DFT results

With PET-MAD-S 1.6 (machine-learned potential), we obtain for RbKPdBr4 (Pmmm) (remark: without LO-TO splitting) a highest zone-center phonon frequency of 245 cm⁻¹.
With PET-OMAD-S (machine-learned potential), we obtain for CuHg$_2$BS$_4$ (I-4, no. 82) (remark: without LO-TO splitting) a highest zone-center phonon frequency of 610 cm⁻¹.
Calculations on Cd3AsBr2Cl (#6) (on the lattice of Cd3SbBr2Cl) with DFT-PBEsol (remark: without LO-TO splitting) yield a highest zone-center phonon frequency of 236 cm⁻¹.
With DFT-r2SCAN, we obtain for AgCuTlInSe4 (I-4) (remark: without LO-TO splitting) a highest zone-center phonon frequency of 209 cm⁻¹.